With optB88-vdW, we obtain for cubic Co3Fe (Pm-3m) a cell volume per atom of 11 A^3/atom.
With r2SCAN+rVV10, we obtain for rhombohedral C3Ge2Si4Zr (R3m) (at 9 GPa) (remark: doubtful: the cells may differ in a second way, such as a distortion that only some of them made, so their differences needn't come from the stated change) a density of electronic states g(E) within roughly 0.2 eV on either side of the Fermi level of 0.303 states/eV per atom.
With DFT-PBE, we obtain for trigonal Al3CuRh (P-3m1) a cell volume per atom of 15 A^3/atom.
With DFT-PBEsol, we obtain for hexagonal B2Cr (P63/mmc) a crystallographic density Dx of 5.316 g/cm3, a mean nearest-neighbor separation of 1.849 angstrom, a lattice parameter a of 2.893 angstrom, a lattice parameter c of 12.69 angstrom and an average distance from the Cr site to its 10 nearest neighbors of 2.182 angstrom. In experiments on B2Cr (P6/mmm), the density is 5.2 g/cm³ (theoretical density).
Calculations on Na2MgSe2 (Ibam) (+2.4% uniaxial strain along [001], other dimensions held) with DFT-PBEsol (remark: doubtful) yield a hole effective mass (harmonic mean over directions) of 0.567 m_e.
With HSE03, we obtain for tetragonal Cd5S2Se2Te (I-4m2) a calculated minimum vertical band gap of 1.174 eV.
With PET-MAD-S 1.6 (machine-learned potential), we obtain for monoclinic AsBIn2Sb2 (Pm) a formation energy per atom of 0.1 eV atom⁻¹.
With DFT-PBE, we obtain for trigonal NbS4Te4W3 (P3m1) (remark: doubtful) a density of electronic states g(E) within roughly 0.4 eV on either side of the Fermi level of 0.259 states/eV per atom.